First-principles data

| Crystal | Space group | Functional | Result |
|---|---|---|---|
| C$_{6}$ON$_{4}$ | P2$_{1}$/c, monoclinic | r²SCAN+rVV10 | distance to the next valence band 0.00 eV |
| BaYAgSeS$_{2}$ | Cmcm, orthorhombic | HSE06 hybrid DFT | computed least direct gap 2.53 eV; computed band gap with spin-orbit coupling 2.29 eV |
| Li$_{3}$NbO$_{4}$ | C2/m, monoclinic | r2SCAN meta-GGA | elastic constant (C11) 163 GPa; elastic constant (C12) 14.9 GPa; elastic constant (C13) 53.1 GPa; elastic constant (C22) 339 GPa; elastic constant (C23) 55.0 GPa; elastic constant (C33) 220 GPa |
| Tl$_{2}$Mn$_{2}$TiSe$_{4}$ | C2/m, monoclinic | r2SCAN meta-GGA | distance to the next valence band of its spin 0.12 eV |